Simulation summary

We ran B3LYP-D4/C-PCM on the second transition state (TS2) of Cd–Te bond oxidation by H<sub>2</sub>O<sub>2</sub> in water, Cd(OH)(H<sub>2</sub>O)<sub>2</sub>–TeH CdTe model cluster (3 further explicit waters, etchant at 1 mol/L, multistep oxidation; at this point: H transfer) and found that its Cd-Te bond distance (bond to the leaving group) is 2.818 Å and its imaginary frequency (absolute value) is 709 1/cm.